DFT results

With hybrid DFT (HSE06), we obtain for tetragonal Al2Cu2IrPtTi2 in #115 a calculated bandgap energy of 0.0 eV. With DFT-PBEsol, we obtain for monoclinic NbTaSn2O7 in #8 (uniaxially strained by +2% along [001]) a lowest zone-centre optic mode frequency (negative when imaginary) of 51.17 cm⁻¹, an orientationally averaged electronic relative permittivity εr,∞ of 6.511 and a polarization-averaged long-wavelength refractive index of 2.552. Calculations on monoclinic scandium aluminate in #11 (under biaxial strain of +3% in the (100) plane) with r2SCAN+D3(BJ)-ATM yield a calculated bandgap energy of 5.3 eV. Calculations on rhombohedral CaAsS3 in #148 with PET-OMAD-S+D3(BJ) (machine-learned potential) yield an elastic modulus C44 of 14.92 GPa, a highest Γ-point phonon frequency of the simulation cell of 422.9 cm⁻¹ and a ν (Hill average) of 0.260. Calculations on rhombohedral CuLaO3 in #167 (uniaxially strained by -1.2% along [0001]) with mBEEF yield a mean density of states in a window of roughly ±0.2 eV centred on EF of 0.258 states/eV per atom, an energy relative to the unstrained structure of 1.444 meV atom⁻¹ and a uniaxial stress (+ tensile, − compressive) of -2.831 GPa. With hybrid DFT (HSE06), we obtain for YCsO2 in P63/mmc a calculated bandgap energy of 2.4 eV. Calculations on tetragonal Ca2Sr2P2S in #139 with r2SCAN-L yield a V/N of 29 Å3/atom. With DFT-PBEsol, we obtain for cubic GaPtPdTi in #216 (cell parameters taken from TiPdNiGa) (remark: without LO-TO splitting) a highest optical phonon frequency at Γ of 248 cm⁻¹.